Within TPSS, ordered W0.5Mo0.5O3 [Pc] (remark: doubtful: it includes the strain energy of another functional's geometry) is found to have a heat of formation of -1.98 eV atom⁻¹.
ordered In0.5Ga0.5Se0.5Te0.5 [P3m1] was studied in SevenNet-0+D3(BJ) (machine-learned potential), where its heat of formation equals -0.38 eV atom⁻¹.
Within RPBE, Sb4S3Te2Se [Pm] (remark: doubtful: it includes the strain energy of another functional's geometry) is found to have a heat of formation of -0.13 eV atom⁻¹.
A nanosheet of ordered W0.25Mo0.75Se0.5Te1.5 [Pm] (1 layer) was studied in r²SCAN (remark: doubtful: it includes the strain energy of another functional's geometry), where its heat of formation equals -0.31 eV atom⁻¹.
double perovskite Ba2LiO6Re was studied in r²SCAN (remark: doubtful: it includes the strain energy of another functional's geometry), where its heat of formation equals -2.55 eV atom⁻¹.
Within MACE-MPA-0 (machine-learned potential), HfZrGe2O8 [I-4] is found to have a heat of formation of -2.73 eV atom⁻¹.
Within PET-OMat-S (machine-learned potential), ordered Cs0.5Rb0.5TlCl3 [F-43m] is found to have a heat of formation of -1.47 eV atom⁻¹.
Al3Ni2Sc [P-3m1] was studied in PBEsol, where its heat of formation equals -0.54 eV atom⁻¹.
CsCl-type MgRh was studied in PBEsol, where its heat of formation equals -0.39 eV atom⁻¹.
When NiSi (Pnma) is measured, the formation enthalpy is -89.6 kJ/mol (298 K). Within RPBE, MnP-type NiSi [Pnma] is found to have a heat of formation of -0.45 eV atom⁻¹.
ordered Sn0.5Ge2.5N4 [Pm] was studied in revPBE (remark: doubtful: it includes the strain energy of another functional's geometry), where its heat of formation equals 0.25 eV atom⁻¹.
Within r²SCAN, C3Hf4N [Pm-3m] (remark: doubtful: it includes the strain energy of another functional's geometry) is found to have a heat of formation of -1.45 eV atom⁻¹.
AsPPd2Sr [P4mm] was studied in PBEsol (remark: doubtful: it includes the strain energy of another functional's geometry), where its heat of formation equals -0.78 eV atom⁻¹.
Within PBEsol+D3(BJ), Al3As2Sb [Imm2] (remark: doubtful: it includes the strain energy of another functional's geometry) is found to have a heat of formation of -0.25 eV atom⁻¹.
Within PBEsol, CuKMnS2 [I-4m2] is found to have a heat of formation of -0.72 eV atom⁻¹.
Al2BGaInP5 [R3m] was studied in LDA (remark: doubtful: it includes the strain energy of another functional's geometry), where its heat of formation equals -0.27 eV atom⁻¹.